Compound & Symmetry & Method & Mean Ni Bader volume [Å3] & Mean Zn Bader volume [Å3] & Mean Al Bader volume [Å3] \\
\hline
tetragonal NiZnAl$_4$ & I4$_1$/amd & r2SCAN & 30.1 & 27.6 & 9.6 \\